{"formula": "Cu on the Ni site at the (011) twin boundary in MnP-type NiSi", "case": "solute coverage 1.51 atoms/nm²", "xc": "DFT-r2SCAN", "closest Cu-Si approach [angstrom]": 2.38, "closest Cu-Ni approach [angstrom]": 2.58, "Bader charge on the copper solute [e]": -0.12, "expansion normal to the boundary relative to the clean boundary [angstrom]": 0.04}